First-principles data

Within r²SCAN, YCo4B (P6/mmm) is found to have a crystallographic density Dx of 7.53 g/cm³ and a cohesion energy of 5.07 eV/atom. Within r²SCAN, Sr2Pd2Sn (Fdd2) is found to have a crystallographic density Dx of 6.49 g/cm³, a cohesion energy of 3.80 eV/atom and a total density of states (TDOS) at EF of 0.09 per eV per atom. Within r²SCAN, ZnMnFe2S4 (I-42m) is found to have a crystallographic density Dx of 3.77 g/cm³, an energy relative to competing phases of 47 meV per atom and a cohesion energy of 3.98 eV/atom. Within r²SCAN, Mn2Se2S (R-3m) is found to have a crystallographic density Dx of 4.86 g/cm³, an energy relative to competing phases of 66 meV per atom, a cohesion energy of 3.68 eV/atom and a total density of states (TDOS) at EF of 0.23 per eV per atom. LiMg2Si (Fm-3m) was studied in HSE, where its crystallographic density Dx equals 1.94 g/cm³ and its energy relative to competing phases equals 185 meV per atom. Within r2SCAN+rVV10, TlCdICl2 (Imma) is found to have a crystallographic density Dx of 5.62 g/cm³ and a cohesion energy of 2.66 eV/atom. CsAlGe3O8 (P-1) was studied in r2SCAN+rVV10, where its crystallographic density Dx equals 4.72 g/cm³, its energy relative to competing phases equals 38 meV per atom and its cohesion energy equals 5.23 eV/atom. Within r²SCAN, BaLa2Zn3Sn3 (P6_3/mmc) is found to have a crystallographic density Dx of 6.36 g/cm³, an energy relative to competing phases of 26 meV per atom, a cohesion energy of 3.38 eV/atom and a total density of states (TDOS) at EF of 0.54 per eV per atom. Within r²SCAN, MoP (Pnma) is found to have a crystallographic density Dx of 7.26 g/cm³, an energy relative to competing phases of 99 meV per atom, a cohesion energy of 5.12 eV/atom and a total density of states (TDOS) at EF of 0.47 per eV per atom. When MoP (P-6m2) is measured, the density is 7.34 g/cm³. Within r²SCAN, KZn4As3 (P4/mmm) is found to have a crystallographic density Dx of 5.01 g/cm³, an energy relative to competing phases of -8 meV per atom and a cohesion energy of 2.30 eV/atom. Within r²SCAN, NaCa4Ge3 (I4/mcm) is found to have a crystallographic density Dx of 3.07 g/cm³, an energy relative to competing phases of 43 meV per atom, a cohesion energy of 3.24 eV/atom and a total density of states (TDOS) at EF of 0.75 per eV per atom. PdCl2 (Cmcm) was studied in r2SCAN+rVV10, where its crystallographic density Dx equals 4.28 g/cm³ and its cohesion energy equals 3.03 eV/atom. Experiment gives PdCl2 (orthorhombic, Pnnm) a density of 4 g/cm³ (291 K). Experiment gives PdCl2 (phase not stated) a cohesive energy of 2.83 eV per atom (heats of formation). Na8Pd9Pb3 (Cmm2) was studied in r²SCAN, where its crystallographic density Dx equals 7.07 g/cm³, its cohesion energy equals 2.93 eV/atom and its total density of states (TDOS) at EF equals 0.357 per eV per atom. La2NiCu3 (Pmm2) was studied in r²SCAN, where its crystallographic density Dx equals 7.22 g/cm³, its energy relative to competing phases equals 7 meV per atom, its cohesion energy equals 4.24 eV/atom and its total density of states (TDOS) at EF equals 0.73 per eV per atom. Within GGA-PBE, BiVO4 (Amm2) is found to have a crystallographic density Dx of 3.57 g/cm³ and a cohesion energy of 5.28 eV/atom. In the lab, BiVO4 (pucherite, Pbcn) shows a density of 6.57 g/cm³. Ni3Ga7 (Im-3m) was studied in r²SCAN, where its crystallographic density Dx equals 7.54 g/cm³, its cohesion energy equals 3.69 eV/atom and its total density of states (TDOS) at EF equals 0.21 per eV per atom. PbBO3 (R-3) was studied in r²SCAN, where its crystallographic density Dx equals 6.88 g/cm³ and its cohesion energy equals 5.37 eV/atom. Within r²SCAN, Hf2Ta2Sn (R-3m) is found to have a crystallographic density Dx of 13.83 g/cm³, an energy relative to competing phases of 242 meV per atom, a cohesion energy of 6.37 eV/atom and a total density of states (TDOS) at EF of 0.84 per eV per atom. Within GGA-PBE, ZrGeTe (P4/nmm) is found to have a crystallographic density Dx of 6.90 g/cm³, an energy relative to competing phases of -46 meV per atom, a cohesion energy of 4.91 eV/atom and a total density of states (TDOS) at EF of 0.20 per eV per atom. Experiment gives ZrGeTe (P4/nmm) a density of 7.66 g/cm³ (tetragonal, X-ray density). Within GGA-PBE, U4ZrC3 (R-3m) is found to have a crystallographic density Dx of 14.68 g/cm³, an energy relative to competing phases of -50 meV per atom, a cohesion energy of 7.20 eV/atom and a total density of states (TDOS) at EF of 1.59 per eV per atom. Within r²SCAN, Ca2ReH6 (Fm-3m) is found to have a crystallographic density Dx of 4.61 g/cm³ and a cohesion energy of 3.33 eV/atom. Within r2SCAN+rVV10, KCu2F6 (Ima2) is found to have a crystallographic density Dx of 3.64 g/cm³, a cohesion energy of 3.72 eV/atom and a total density of states (TDOS) at EF of 0.131 per eV per atom. Within r²SCAN, Na4Mg(CN2)3 (Im-3m) is found to have a crystallographic density Dx of 2.40 g/cm³, an energy relative to competing phases of -29 meV per atom and a cohesion energy of 4.77 eV/atom. Within r2SCAN+rVV10, KBiCu2O4 (P4/mmm) is found to have a crystallographic density Dx of 6.83 g/cm³ and a cohesion energy of 3.98 eV/atom. Within rev-vdW-DF2, ScOCl (P4/nmm) is found to have a crystallographic density Dx of 3.31 g/cm³ and an energy relative to competing phases of 90 meV per atom. Within r2SCAN+rVV10, Li2SeBr6 (R-3) is found to have a crystallographic density Dx of 4.10 g/cm³, an energy relative to competing phases of -7 meV per atom and a cohesion energy of 2.51 eV/atom. NaNiO2 (C2/c) was studied in r2SCAN+U, where its crystallographic density Dx equals 4.83 g/cm³. In the lab, NaNiO2 (monoclinic low-temperature form, C2/m) shows a density of 4.72 g/cm³. Within r²SCAN, Ba3CuPdO5 (Cmmm) is found to have a crystallographic density Dx of 6.17 g/cm³, an energy relative to competing phases of 68 meV per atom and a cohesion energy of 4.83 eV/atom. Within r²SCAN, TlCl (Fm-3m) is found to have a crystallographic density Dx of 5.98 g/cm³, an energy relative to competing phases of 7 meV per atom and a cohesion energy of 2.86 eV/atom. In experiments on TlCl (Fm-3m), the density is 6.37 g/cm³ (NaCl structure). In experiments on TlCl (Pm-3m), the cohesive energy is 508 kJ/mol (heats of formation). Within r2SCAN+U, BaFe2O4 (I-4) is found to have a crystallographic density Dx of 4.30 g/cm³. As measured, BaFe2O4 (hexagonal, P63/mmc) has a density of 4.78 g/cm³ (298 K, X-ray). BaHo2NiO5 (Immm) was studied in GGA-PBE, where its crystallographic density Dx equals 8.15 g/cm³ and its energy relative to competing phases equals 88 meV per atom. Cr2NbVO8 (Imm2) was studied in r2SCAN+U, where its crystallographic density Dx equals 5.03 g/cm³ and its energy relative to competing phases equals 40 meV per atom.